Simulation summary

Hf5VNb2Co4 [I4/mmm, no. 139]
functional: PBEsol+DMFT
maximum long-time d-shell magnetic moment in the paramagnetic phase: 0.957 Bohr magnetons
largest instantaneous d-shell magnetic moment: 2.112 Bohr magnetons
quasiparticle mass enhancement factor m*/m_b: 1.615

BaVNiAsP [C222_1, no. 20]
functional: DFT (r2SCAN)
D_calc: 5.749 g cm⁻³
average distance from each atom to its closest neighbor: 2.540 Å
length of lattice vector a: 5.615 Å
b-axis length: 12.96 Å
c-axis lattice parameter: 5.604 Å
average distance d_avg from P to the 4 nearest atoms: 2.307 Å

Ti6CBi2 [I4/mmm, no. 139], (101) surface plane, 19.4 Å film
functional: hybrid DFT (HSE06)
remark: doubtful: it includes the strain energy of another functional's geometry
surface formation energy: 1.2 J/m²

Li2GeO3 [Imm2, no. 44]
functional: DFT (r2SCAN)
hole effective mass (harmonic mean over directions): 2.193 m_e

TiTa8 [I4/mmm, no. 139]
functional: PET-MAD-S 1.6 (machine-learned potential)
single-crystal elastic constant C44: 44.63 GPa
VRH Poisson's ratio: 0.399
longitudinal wave velocity of the polycrystalline aggregate: 3.335 km/s
transverse elastic wave velocity in the polycrystal: 1.368 km/s
θ_D from the mean sound velocity: 175.8 K

Ba2AuN [R-3m, no. 166], (11-20) surface plane, 14.0 Å film
functional: HSE12s+SOC
theoretical band gap: 1.0 eV

Sc3O [R-3c], (10-10) surface, 6.4 Å film
functional: DFT (r2SCAN)
average DOS within approximately ±0.2 eV of the Fermi level: 0.997 states/eV per atom

Sc3GeS2, (001) film, about 11 Å thick ({110} on the underlying cubic axes), with Ga for the outermost Sc
functional: DFT (r2SCAN)
work function: 5.0 eV

Ni3Fe [P4/mmm, no. 123], (110) surface plane, 5.2 Å film
functional: hybrid DFT (HSE06)
total magnetic moment per atom: 1.5 Bohr magnetons per atom

Ni2VPO7 [Cm, no. 8]
functional: r2SCAN+rVV10
maximum local spin moment: 1.682 Bohr magnetons

CaPS3 [R-3, no. 148], atomically thin sheet, 2 layers
functional: r2SCAN+D3(BJ)
electron effective mass: 0.63 m_e

Ca2Mg6Y [P6/mmm, no. 191]
functional: r2SCAN+SOC
remark: doubtful
average DOS within approximately ±0.2 eV of the Fermi level: 0.753 states/eV per atom

CaAg5In [I-4m2, no. 119]
functional: DFT (r2SCAN)
average DOS within approximately ±0.4 eV of the Fermi level: 0.364 states/eV per atom

BaIrNiZn [R3m]
functional: DFT (r2SCAN)
theoretical band gap: 0.0 eV

TaNb4Ti2C7 [R-3m, no. 166]
functional: hybrid DFT (HSE06)
formation enthalpy: -0.8 eV per atom

CsKO2 [C2/c, no. 15], neutral K monovacancy, 32-atom cell, from the pure elements
functional: DFT (r2SCAN)
remark: doubtful: the cell's symmetry or starting geometry may have kept it from a lower structure
E_f: 2.2 eV